| crystal | symmetry | system | measured | theory | remark | result |
|---|---|---|---|---|---|---|
| TiVGe2Si2 | #5 | in the TiNbGe2Si2 lattice | - | LDA | - | mean density of states in a window of roughly ±0.2 eV centred on EF 0.433 states/eV per atom |
| WCu | #123 | - | - | r2SCAN+rVV10 | - | E_f 0.40 eV per atom |
| 2H-YCuO2 | P63/mmc | -0.8% uniaxial strain along [0001] | unstrained YCuO2 (phase not stated): optical gap = 3.5 eV | HSE | - | theoretical energy band gap 3.93 eV |
| LiBeAs | #129 | (100) plane strained biaxially by -3% | - | GGA-PBEsol | - | strain-induced change in total energy 12.99 meV/atom; direction-averaged in-plane stress σip (positive for tension) -5.068 GPa |
| zinc-blende ZnS | #216 | (110) plane strained biaxially by +1% | unstrained ZnS (β, F-43m): band gap = 3.6 eV (0 K) | MS-PBEl | - | theoretical energy band gap 2.38 eV |
| Mg4Ga4PN3 | #107 | - | - | PET-OMAD-S (machine-learned potential) | doubtful: the cell and its end members may not have kept one structure | MgGaN–MgGaP mixing energy (P4/nmm endmembers as reference) 102.5 meV/atom |
| LiIrNiGa | #44 | - | - | AM05 | - | mean density of states in a window of roughly ±0.4 eV centred on EF 0.389 states/eV per atom |
| ZrZnCu4 | #216 | - | - | HSE | - | mean atomic volume 13.9 Å³/atom |